First-principles data

crystal	space group	method	ΔEf [eV atom⁻¹]
Y7AlNb8O32	P1	r2SCANh	-3.40
V₃Si₂O₈	P2₁/c	DFT-r2SCAN	-2.73